LaAuSn in #189, no spin | r²SCAN | ρ: 9.61 g/cc | cohesion energy: 4.35 eV per atom | density of states at the Fermi level: 0.119 per eV per atom
NaTe in #194, no spin | HSE | ρ: 3.86 g/cc
K3MnO4 in I-42m | r2SCAN+U | ρ: 2.69 g/cc [measured: K3MnO4 (phase not stated): density 2.78 g/cm³]
Cs2Se in #225 | r2SCAN+rVV10 | ρ: 3.94 g/cc | cohesion energy: 2.72 eV per atom [measured: Cs2Se (phase not stated): density 4.39 g/cm³ (pycnometric), cohesive energy 2.85 eV per atom (heats of formation)]